Computed values

| Formula | System | Functional | Remark | Initial-state ΔBE(O 1s) vs. the O mean in the defect-free film [eV] | Change in the atom's initial-state O 1s binding energy on introducing the defect [eV] |
|---|---|---|---|---|---|
| a-InGaZnO4 obtained at a quenching rate of 270 K ps⁻¹ | O atom (bonded to 2 In and 1 Zn; 3.04 Å from the defect) at an O vacancy (charge 0; the missing O was bonded to 2 In and 2 Zn; nearest metals Zn at 1.7 Å, In at 1.9 Å, In at 2.1 Å, Zn at 2.6 Å and Zn at 3.2 Å) | DFT (r2SCAN) | not checked against measurements; a learned potential made the glass; with the core hole its sign may differ | -0.24 | 0.10 |